At the PET-OMAD-S (machine-learned potential) level, Hg4ZnTe5 (I-4m2) shows a lowest optical phonon at the zone centre (negative if imaginary) of 11.62 cm⁻¹.

At the DFT (LDA) level, cubic ordered In0.75Ga0.25P (#215) shows a lowest optical phonon at the zone centre (negative if imaginary) of 68.05 cm⁻¹.

At the optB88-vdW level, Si7Ge4Sn3 (Cm) shows a lowest optical phonon at the zone centre (negative if imaginary) of 51.37 cm⁻¹.

At the SevenNet-0 (machine-learned potential) level, monoclinic Al3 In2 N8 Y3 (#8) shows a lowest optical phonon at the zone centre (negative if imaginary) of 54.54 cm⁻¹.

According to DFT-r2SCAN, a two-dimensional crystal of aurous bromide (in-plane ε_xx = ε_yy = +2%) has a lowest optical phonon at the zone centre (negative if imaginary) of 33.31 cm⁻¹.

According to DFT-PBE, cubic Ce3 Sn1 (#221) has a lowest optical phonon at the zone centre (negative if imaginary) of 88.40 cm⁻¹.

According to PET-OMAD-S (machine-learned potential), rhombohedral ordered Mg0.5Zn0.5O (#166) (+1% uniaxial deformation along [1-100]) has a lowest optical phonon at the zone centre (negative if imaginary) of 161.9 cm⁻¹.

At the PET-OMAD-S (machine-learned potential) level, ZB gallium monoarsenide (-1.5% uniaxial deformation along [111]) shows a lowest optical phonon at the zone centre (negative if imaginary) of 257.1 cm⁻¹.

At the DFT (LDA) level, orthorhombic Br5 Cs1 Pb1 Sn1 (#69) shows a lowest optical phonon at the zone centre (negative if imaginary) of 32.57 cm⁻¹.

According to PET-OMat-S (machine-learned potential), tetragonal ordered Ta0.5Nb0.5N (#123) has a lowest optical phonon at the zone centre (negative if imaginary) of -288.0 cm⁻¹.

According to DFT-PBEsol, hexagonal aluminium diboride (#191) (constrained to the MgB2 lattice) has a lowest optical phonon at the zone centre (negative if imaginary) of 200.9 cm⁻¹.

According to SevenNet-l3i5 (machine-learned potential), orthorhombic O6 Sn1 Sr2 Zr1 (#25) has a lowest optical phonon at the zone centre (negative if imaginary) of 24.16 cm⁻¹.